Calculated properties

| Compound | Symmetry | Case | Method | Result |
|---|---|---|---|---|
| tetragonal Fe2Ni3Cu | No. 123 | - | SevenNet-l3i5 (machine-learned potential) | lowest optical-branch frequency at the BZ center (negative for an imaginary mode) 86.73 cm⁻¹ |
| trigonal HfTi4S3Se7 | No. 156 | at the lattice parameters of HfSn4S3Se7 | HSEsol | calculated energy gap 0.72 eV |